Crystal & Symmetry & System & Theory & Remark & Result \\
\hline
Ga3AlN3P & R3m & As substituting for N, 1 in 12 & hybrid DFT (HSE06) & - & calculated energy gap between occupied and unoccupied states 0.450 eV \\
ZrNbNO$_{3}$ & P2$_{1}$ & neutral N vacancy defect (Vac$_{N}$), periodic cell with 24 atoms & r2SCAN0 & - & calculated energy gap between occupied and unoccupied states 2.048 eV; M$_{tot}$ per cell 1 Bohr magnetons; largest local spin magnetic moment μ$_{spin}$ 0.533 Bohr magnetons \\
SnSi$_{7}$Ge$_{8}$ & P-42m & neutral Si vacancy defect (Vac$_{Si}$) (site 2 of 4), periodic cell with 32 atoms & hybrid DFT (HSE06) & - & calculated energy gap between occupied and unoccupied states 0.000 eV \\
KNaCdSnS4 & I-4 & Au substituting for Cd, 1 in 4 & HSEsol & - & calculated energy gap between occupied and unoccupied states 1.093 eV; M$_{tot}$ per cell 1 Bohr magnetons; largest local spin magnetic moment μ$_{spin}$ 0.328 Bohr magnetons \\
Hg$_{13}$Bi$_{2}$Se$_{9}$Te$_{6}$ & P1 & two dopants in close proximity & DFT-LDA & - & calculated energy gap between occupied and unoccupied states 0.000 eV \\
BaTi$_{2}$HfO$_{6}$ & Pmn2$_{1}$ & - & r2SCAN50 & - & calculated energy gap between occupied and unoccupied states 6.691 eV; largest local spin magnetic moment μ$_{spin}$ 0.774 Bohr magnetons \\
In$_{3}$Ga$_{2}$AlSb$_{6}$ & Pmm2 & - & SG4 & - & calculated energy gap between occupied and unoccupied states 0.019 eV \\
stannite copper cadmium tin selenide & - & P at the Cu position (P$_{Cu}$), doped with 12.5% phosphorus & DFT (r2SCAN) & - & calculated energy gap between occupied and unoccupied states 0.128 eV \\
AgIn3As2Se2 & P-4m2 & neutral Ag vacancy, 32-atom cell & SG4 & - & calculated energy gap between occupied and unoccupied states 0.000 eV \\
copper thiophosphate (Cu$_{3}$PS$_{4}$) & Pmn2$_{1}$ & Pd at the Cu position (Pd$_{Cu}$) (site 1 of 2), 1 out of 12 & DSH & - & calculated energy gap between occupied and unoccupied states 1.514 eV; M$_{tot}$ per cell 1 Bohr magnetons; largest local spin magnetic moment μ$_{spin}$ 0.634 Bohr magnetons \\
ZrWMoS$_{6}$ & - & 2D form & HISS & - & calculated energy gap between occupied and unoccupied states 0.943 eV \\
CaCu3O4 & Cmmm & Y substituting for Ca, 1 in 4 & BEEF-vdW & doubtful: the moment doesn't fit the electron count, so bands are partly filled on this k-mesh & calculated energy gap between occupied and unoccupied states 0.000 eV \\
FeSi2 & Cmce & Pb substituting for Fe (site 1 of 2), 1 in 8 & hybrid DFT (HSE06) & - & calculated energy gap between occupied and unoccupied states 0.000 eV \\
Ga3Al3N2P4 & Pm & neutral Al vacancy (site 1 of 3), 24-atom cell & DFT (PBEsol) & doubtful: the moment doesn't fit the electron count, so bands are partly filled on this k-mesh & calculated energy gap between occupied and unoccupied states 0.000 eV \\
Sn$_{8}$GeSi$_{7}$ & P-4 & - & vdW-DF3-opt1 & - & calculated energy gap between occupied and unoccupied states 0.112 eV \\
cotunnite HfO2 & Pnma & Ru substituting for Hf, 1 in 8 & DFT (r2SCAN) & - & calculated energy gap between occupied and unoccupied states 0.662 eV \\